DFT results

ordered LiTa0.5Nb0.5O3 (R-3) ((0001) biaxial strain, ε = +3%) was studied in DFT (PBE) (remark: doubtful), where its conduction-band effective mass equals 0.60 m_0.
ordered PbS0.25Se0.5Te0.25 (Pm) was studied in rev-vdW-DF2, where its atomic volume equals 30 Å3/atom.
ordered Si0.5Ge0.5 (Pmna) (sheared by +4.5% between the [100] and [010] axes) was studied in DFT (PBE), where its E(ε) − E(0) equals 5.802 meV/atom and its shearing stress (τ) equals 1.862 GPa.
Within PET-OMat-S (machine-learned potential), NbV3O8 (P2/m) is found to have a polycrystalline shear modulus in the Voigt-Reuss-Hill approximation of 92.87 GPa, a Hill-averaged Young's modulus of 239.3 GPa, a νH of 0.288, a longitudinal sound speed in the polycrystalline material of 8.166 km s⁻¹, a transverse elastic wave velocity in the polycrystal of 4.453 km s⁻¹ and a Debye temperature ΘD from the average sound velocity of 664.0 K.